{"formula": "Na3Ag2AuC6", "sg": "C2/m", "xc": "r²SCAN", "transverse speed of sound in a polycrystal [km/s]": 2.262, "elastic Debye temperature [K]": 285.6}
{"formula": "Ga6YLa2", "sg": "R-3m, No. 166", "xc": "HSE06", "transverse speed of sound in a polycrystal [km/s]": 3.048, "elastic Debye temperature [K]": 351.8}
{"formula": "AlCu3Co2Ni6", "sg": "Immm, No. 71", "xc": "MACE-MPA-0 (machine-learned potential)", "transverse speed of sound in a polycrystal [km/s]": 3.013, "elastic Debye temperature [K]": 446.5}
{"formula": "GaAlCu3Y2", "sg": "Cm, No. 8", "xc": "PET-MAD-S 1.6 (machine-learned potential)", "transverse speed of sound in a polycrystal [km/s]": 2.403, "elastic Debye temperature [K]": 304.8}
{"formula": "Hf4Ti2Si3Ge", "sg": "Cm", "xc": "MACE-MPA-0 (machine-learned potential)", "transverse speed of sound in a polycrystal [km/s]": 2.807, "elastic Debye temperature [K]": 358.4}
{"formula": "Al2ScAg3O6", "sg": "C2/m, No. 12", "xc": "PBEsol+D3(BJ)", "transverse speed of sound in a polycrystal [km/s]": 2.938, "elastic Debye temperature [K]": 436.1}
{"formula": "Hf4Pt4AlInSb2", "sg": "I-4", "xc": "r²SCAN", "transverse speed of sound in a polycrystal [km/s]": 2.371, "elastic Debye temperature [K]": 286.5}
{"formula": "Ti3Rh6SnGe2", "sg": "Immm", "xc": "r²SCAN", "transverse speed of sound in a polycrystal [km/s]": 2.787, "elastic Debye temperature [K]": 381.6}